monoclinic HfO2 in P21/c, C on O's site next to Ta on Hf's site, charge 0, spin 1/2, on the O site with 4 Hf at a mean 2.20 Å, about C1 symmetry, nucleus: O with 3 Hf at 2.04 to 2.15 Å, 2.9 Å from the atom with the most spin / HSE06 (remark: this charge is never the stable one) / PAW-sphere p spin population of the atom: 0.020 electrons
α-alumina, C$_{Al}$–Ca$_{Al}$ center, charge -1, spin 1/2, about C1 symmetry, nucleus: O with 1 C at 1.43 Å and 3 Al at 1.91 to 2.11 Å, 1.43 Å from the atom with the most spin / HSE06 / PAW-sphere p spin population of the atom: 0.032 electrons
wurtzite aluminum nitride in P6$_3$mc, C$_{N}$–Hf$_{Al}$ center, charge +1, spin 1/2, about C3v symmetry, nucleus: N with 4 Al at 1.89 to 1.90 Å, 2.94 Å from the atom with the most spin, mean of 3 alike / HSE06 / PAW-sphere p spin population of the atom: 0.039 electrons